Computed values

| Crystal | Symmetry | System | Method | Remark | Result |
|---|---|---|---|---|---|
| orthorhombic Na₂AuBi | Cmcm, No. 63 | (100) slab, terminated by Na over AuBi, from the bulk band edges | HSE06 | - | VBM depth below vacuum 2.57 eV |
| tetragonal AgBi₄F₁₃ | I4̄, No. 82 | Sr incorporated on the Ag sublattice (Sr_Ag), Δμ at the growth limit of lowest defect ΔHf | r2SCAN with HSE06 band edges | further charges may be stable | defect formation energy at mid-gap 0.65 eV |
| Ta3VO8 | Cm | (001) surface, ending in 2 O over TaVO | r2SCAN | - | workfunction 3.73 eV |
| cubic ordered Ga₀.₇₅Al₀.₂₅Sb | P4̄3m, No. 215 | (210) slab, terminated by a half-occupied layer of Ga over 2 Sb, from the bulk band edges | r2SCAN+rVV10 | - | electron affinity (EA) 3.89 eV |
| Y5Pd2In4 | Pbam | (100) surface, ending in Y over In | r2SCAN | - | surface formation energy 1.29 J m-2 |
| CuₓAg₁₋ₓCrSe₂ (x = 0.5) | R3m, No. 160 | randomly mixed alloy | r2SCAN | - | enthalpy of formation -0.56 eV atom⁻¹ |
| Bi4SeS5 | C2/m | Se vacancy | HSE06 | further charges may be stable | ε(+2/0) − Ev 0.41 eV; Ec − ε(+2/0) 0.58 eV |
| rhombohedral Mg₃Ga₂S₆ | R3, No. 146 | (112̄0) slab, terminated by MgS₂ over 2 Mg, from the bulk band edges | r2SCAN | - | VBM depth below vacuum 6.13 eV |
| rhombohedral LuHCl | R3̄m, No. 166 | - | r2SCAN+rVV10 | - | vertical distance between the top and bottom atoms of a layer 5.96 Å; relaxation strain of the exfoliated layer 0.0 %; interlayer spacing in the crystal 8.94 Å; shortest interlayer contact 3.65 Å |
| cubic ordered Cd₀.₇₅Zn₀.₂₅Te | P4̄3m, No. 215 | Te on the Zn site (Te_Zn), Δμ at the growth limit of lowest defect ΔHf | r2SCAN+rVV10 with HSE06 band edges | - | defect formation energy at mid-gap 1.49 eV |
| CdS₁₋ₓSeₓ (x = 0.25) | P6₃mc, No. 186 | randomly mixed alloy | r2SCAN+rVV10 | - | mean atomic volume 25.8 Å³ per atom |
| zincblende Si₀.₅Ge₀.₅ | - | defect pair of a Si vacancy defect and C incorporated on the Si sublattice (Vac_Si–C_Si), ordered mixed crystal | r2SCAN | C_Si–v_Si(0) can rearrange into a lower defect; C_Si–v_Si can rearrange into a lower defect; C_Si(0) can rearrange into a lower defect | Eb (isolated defects minus complex) for (C_Si–Vac_Si)⁰ formed from C_Si⁰ + Vac_Si⁰ 0.11 eV |
| Ba2TaO4 | I4/mmm | (103) surface, ending in O over Ba | r2SCAN | - | workfunction 2.76 eV |
| orthorhombic Ba₂DyCu₃O₇ | Pmmm, No. 47 | (100) slab, terminated by Cu₃O₅ over Ba₂DyO₂ | r2SCAN | - | workfunction 6.28 eV |
| hexagonal InGaO₃ | - | (101̄1) slab, terminated by a half-occupied layer of In over 2 O | r2SCAN | - | perpendicular relaxation of the outermost indium atoms away from the slab's central plane -0.46 Å |
| monoclinic HfO₂ | - | defect pair of Zr incorporated on the Hf sublattice and Sr incorporated on the Hf sublattice (Zr_Hf–Sr_Hf) | HSE06 | - | ε(0/-1) − Ev 0.83 eV; Ec − ε(0/-1) 4.86 eV; ε(-1/-2) − Ev 1.09 eV; Ec − ε(-1/-2) 4.60 eV |